{"compound": "hexagonal gallium mononitride", "system": "manganese–vacancy defect pair (Mn_{Ga}–v_{N}), charge +3, spin 2, about Cs symmetry, nucleus: N with 1 Mn at 1.88 Å and 3 Ga at 1.93 to 1.99 Å, 1.88 Å from the atom with the most spin, mean of 2 alike", "method": "r2SCAN on HSE06 geometries", "remark": "in a test radical the isotropic part was over 25% off the all-electron value", "isotropic ¹⁴N hyperfine coupling a [MHz]": 1.18, "axial ¹⁴N hyperfine coupling b (A∥ = a + 2b) [MHz]": -1.27}
{"compound": "h-boron nitride", "system": "carbon–silicon defect pair (C_{N}–Si_{B}), at the measured lattice, charge +1, spin 1/2, about Cs symmetry, nucleus: N with 3 B at 1.43 to 1.46 Å, 3.21 Å from the atom with the most spin, mean of 2 alike", "method": "r2SCAN on HSE06 geometries", "remark": "in a test radical the isotropic part was over 25% off the all-electron value", "isotropic ¹⁴N hyperfine coupling a [MHz]": 2.07, "axial ¹⁴N hyperfine coupling b (A∥ = a + 2b) [MHz]": 1.02}
{"compound": "wurtzite aluminium nitride", "system": "zinc–zinc defect pair (Zn_{Al}–Zn_{Al}), charge -1, spin 1/2, about Cs symmetry, nucleus: N with 3 Al at 1.85 to 1.87 Å and 1 Zn at 2.04 Å, 3.12 Å from the atom with the most spin", "method": "r2SCAN on HSE06 geometries", "remark": "in a test radical the isotropic part was over 25% off the all-electron value", "isotropic ¹⁴N hyperfine coupling a [MHz]": 11.3, "axial ¹⁴N hyperfine coupling b (A∥ = a + 2b) [MHz]": 6.89}
{"compound": "β-trisilicon tetranitride", "system": "germanium–phosphorus defect pair (Ge_{Si}–P_{Si}), charge 0, spin 1/2, about C1 symmetry, nucleus: N with 2 Si at 1.70 to 1.71 Å and 1 Ge at 1.86 Å, 1.86 Å from the atom with the most spin", "method": "r2SCAN on HSE06 geometries", "remark": "this charge is never the stable one; in a test radical the isotropic part was over 25% off the all-electron value", "isotropic ¹⁴N hyperfine coupling a [MHz]": 16.8, "axial ¹⁴N hyperfine coupling b (A∥ = a + 2b) [MHz]": 1.44}